Calculated properties

r²SCAN+rVV10 predicts that SnInAgZr [Pmmm] has a V/N of 20.7 Å3/atom.

PET-MAD-S 1.6 (machine-learned potential) predicts that CuPN2 [Fdd2] has a V/N of 9.5 Å3/atom.

r²SCAN+rVV10+SOC predicts that SrLaY2Co [P4/mmm] has a DOS near EF (about ±0.4 eV) of 1.084 states/eV per atom.

MGGAC predicts that the (110) surface plane of Fe2NbTi3 [P4/mmm] (film 4.1 angstroms in thickness) has a DOS near EF (about ±0.2 eV) of 0.936 states/eV per atom.

hybrid DFT (HSE06) predicts that ordered InP0.5Sb0.5 [P-3m1] has a calculated energy band gap of 0.00 eV.

PET-MAD-S 1.6 (machine-learned potential) predicts that the (10-11) surface plane of PtRh [R-3m] (film 4.7 angstroms in thickness) has a surface energy γ of 2.26 J m-2.

DFT (PBEsol) gives a neutral Co-on-As antisite in CoAsO4 [Pnc2] (48-atom cell) a net spin magnetic moment per cell of 1.999 μ_B and a largest atomic spin magnetic moment of 0.342 μ_B.

DFT (LDA) gives the neutral V_Te defect (site 1 of 2) in a sheet of copper aluminum ditelluride (periodic cell with 36 atoms) an ionization energy of 4.77 eV.

DSH predicts that the Ni_Si defect in tribarium silicate [I4/mcm] (1 out of 4) has a net spin magnetic moment per cell of 4 μ_B.

HISS gives the (110) surface plane of beryllium oxide [F-43m] (film 5.4 angstroms in thickness) an ionization energy of 9.13 eV.

HSE12 gives ZnPt7Si2 [I4/mmm] a DOS near EF (about ±0.4 eV) of 0.268 states/eV per atom.

hybrid DFT (HSE06) predicts that Ga2AgAu2Sc [P-3m1] has a DOS near EF (about ±0.2 eV) of 0.394 states/eV per atom.

WC gives Li4Cs4SeS3 [Cm] (remark: doubtful: it includes the strain energy of another functional's geometry) an energy of mixing ΔE_mix (reference states: CsLiSe and CsLiS, both in space group Cmcm) of 1.159 meV atom⁻¹.

hybrid DFT (HSE06) predicts that the (101) surface plane of MnRaSbF [P4/nmm] (film 8.2 angstroms in thickness) (remark: not the ground state) has a DOS near EF (about ±0.2 eV) of 0.186 states/eV per atom, an electron spin polarization in an energy window around EF of -74.27 % and a largest atomic spin magnetic moment of 4.460 μ_B.

DFT (r2SCAN) predicts that the (11-20) surface plane of ordered InP0.75Sb0.25 [R3m] (film 8.5 angstroms in thickness) has a surface energy γ of 0.54 J m-2.

DFT (r2SCAN) predicts that the (10-10) surface plane of MoHfAs [P-62m] (film 6.1 angstroms in thickness) has a mean nearest-neighbour distance of 2.612 Å, a film thickness (nucleus to nucleus) of 4.472 Å and a shortest interatomic distance of 2.472 Å.

mTASK predicts that Au4YLa [P4/mmm] has a DOS near EF (about ±0.2 eV) of 0.381 states/eV per atom.

r²SCAN-L gives the (110) surface plane of ZnScY2 [P4mm] (film 12.1 angstroms in thickness) a work function φ of 3.06 eV.

hybrid DFT (HSE06) predicts that the (101) surface plane of Au4Ti [I4/m] (film 13.5 angstroms in thickness) has a calculated energy band gap of 0.00 eV.

PET-OMat-S (machine-learned potential) predicts that the (11-20) surface plane of FeTaGe [P63mc] (film 6.1 angstroms in thickness) has a surface energy γ of 1.89 J m-2.

DFT (r2SCAN) gives Sn4Cu3Au [P-3m1] a lattice constant a of 4.194 Å and a length of lattice vector c of 20.61 Å.

hybrid DFT (HSE06) predicts that the neutral V_Sb defect in AuBaSb [P63/mmc] (periodic cell with 24 atoms) has a calculated E_LUMO − E_HOMO of 0.000 eV.

MACE-MPA-0 (machine-learned potential) predicts that Ti3Ir2CoIn2Al [Amm2] has a θD from the mean sound velocity of 318.0 K.

DFT (LDA) gives the (100) surface plane of BiInMg2 [Pmmn] (film 10.5 angstroms in thickness) (remark: doubtful: it includes the strain energy of another functional's geometry) a surface energy γ of 0.48 J m-2.

r²SCAN50 gives the Te_As defect in Ga6N2P3As [P3m1] (1 out of 4) (remark: doubtful) a net spin magnetic moment per cell of 0.000 μ_B and a largest atomic spin magnetic moment of 0.000 μ_B.

DFT (r2SCAN) gives the (101) surface plane of tetragonal gadolinium niobate (film 9.4 angstroms in thickness) an ionization energy of 5.65 eV.

r²SCAN+rVV10 gives TiRbSe2 [C2/c] (remark: doubtful) a hole effective mass (harmonic mean over directions) of 3.912 m_e.

DFT (PBEsol) gives the S_P defect (site 4 of 8) in thallium pentaphosphide [Pmc21] (1 out of 20) a substitution energy of 0.14 eV.

PET-MAD-S 1.6 (machine-learned potential) predicts that the In_Al defect in AlGa2N2As [Imm2] (1 out of 5) has a substitution energy of 1.76 eV.

MACE-MPA-0+D3(BJ) (machine-learned potential) gives Al4Ga3LaO12 [Cm] a formation enthalpy of -2.74 eV/atom.

DFT (PBEsol) gives Co2Rh3Ru [P3m1] an elastic modulus C13 of 171.9 GPa, an elastic modulus C33 of 473.7 GPa, an elastic modulus C44 of 95.77 GPa, a largest atomic spin magnetic moment of 1.734 μ_B, a ν (Hill average) of 0.300 and a longitudinal sound speed in the polycrystalline material of 6.199 km s⁻¹.

PET-MAD-S 1.6 (machine-learned potential) gives Ga2Al2PSb3 [Cm] a bulk modulus B of 56 GPa.